Calculated properties

| formula | space group | functional | result |
|---|---|---|---|
| CsRbHgF6 | P3m1 | r2SCAN meta-GGA | me* 13.00 m_e |
| K3TlNp2O9 | P-3m1 | r2SCAN shifted to the HSE06 gap | n∞ 2.14; electronic dielectric constant 4.56; real refractive index (589 nm) 2.22; Δn(λ → ∞) 0.003; Δn at 589 nm 0.003; Abbe coefficient 18 |
| In6 Li2 Na1 | Immm | r2SCAN meta-GGA | EFG Vzz (Na) -0.30 ×10²¹ V/m²; EFG asymmetry parameter η at the Na site 0.21; unsigned quadrupole coupling constant (QCC) of Na 0.745 MHz; highest-frequency Na NQR line 0.375 MHz; EFG Vzz (Li) -0.04 ×10²¹ V/m² |
| Ac2CdN2Br2 | C2/m | r2SCAN+rVV10 | volume per atom 25.1 Å3/atom |
| Mg3AgAu | C2/m | r2SCAN meta-GGA | real dielectric function ε1(633 nm) -25; imaginary permittivity ε″ at 633 nm 17 |
| Fr2Bi2O5 | P1 | r2SCAN meta-GGA | volume per atom 23.9 Å3/atom |
| Th2Cd3Pb3 | Pmmm | r2SCAN meta-GGA | EFG Vzz (Th) 2.00 ×10²¹ V/m²; EFG asymmetry parameter η at the Th site 0.13; unsigned quadrupole coupling constant (QCC) of Th 151 MHz; highest-frequency Th NQR line 45.0 MHz |
| Li4TiSnO6 | C2 | r2SCAN meta-GGA | nearest-neighbour Ti–O distance 1.95 Å; nearest-neighbour Sn–O distance 2.06 Å; nearest-neighbour Li–O distance 2.07 Å |
| Ga1 S2 Te3 Y6 | C2/m | r2SCAN+rVV10 | N(EF) including spin-orbit coupling 0.39 per eV per atom |
| Ir2 Ru3 V3 | Pmmm | r2SCAN meta-GGA | ΔHf -0.33 eV atom⁻¹ |
| Cu1 F6 Zr1 | P-1 | HSE06 hybrid DFT | size of the largest magnetic moment inside any copper atomic sphere 0.85 μB |
| In1 Pd1 Sc4 Zn2 | R-3m | r2SCAN meta-GGA | ΔHf -0.56 eV atom⁻¹ |
| Bi1 F8 Li1 Pb1 | I-4 | HSE06 hybrid DFT | calculated band gap Eg 4.07 eV |
| B4 Eu1 Ir4 | P4_2/n | r2SCAN+U | average europium spin moment with its induced spin polarisation included 6.98 μB |
| Br6 Cd1 Mn1 Tl2 | R-3 | r2SCAN+U+rVV10 | nearest-neighbour Mn–Br distance 2.67 Å; nearest-neighbour Cd–Br distance 2.75 Å; nearest-neighbour Tl–Br distance 3.28 Å |
| Bi1 Cu3 Ni4 O12 | Im-3 | r2SCAN+U | volume-normalised absorption cross-section of a small spherical particle in water over 400–700 nm 18 μm²/μm³; volume-normalised absorption cross-section of a small spherical particle in water over 700–1350 nm 12 μm²/μm³ |